DFT-PBE run on Cd3Mg2STe4 in Cm, -2.4% uniaxial deformation along [010] finished: distance from cadmium to the furthest atom in its first coordination sphere = 2.864 Å, mean transverse strain ε_trans = 0.806 %
DFT-PBEsol run on Pt3Cd3Ga2 in Pmm2 (remark: doubtful) finished: distance from cadmium to the furthest atom in its first coordination sphere = 3.138 Å
DFT-PBE run on ordered CdS0.5Se0.5 in C2/m, +0.75% (100) biaxial strain finished: distance from cadmium to the furthest atom in its first coordination sphere = 3.063 Å